1. LaCu3Mn4O12 (Im-3, #204): r²SCAN+U intensity reflection coefficient at 450 nm 29 %, intensity reflection coefficient at 550 nm 22 %, intensity reflection coefficient at 633 nm 20 %, intensity reflection coefficient at 650 nm 20 %
2. Sr2Au2Pb (Cmmm): r2SCAN intensity reflection coefficient at 450 nm 44 %, intensity reflection coefficient at 550 nm 44 %, intensity reflection coefficient at 633 nm 50 %, intensity reflection coefficient at 650 nm 53 %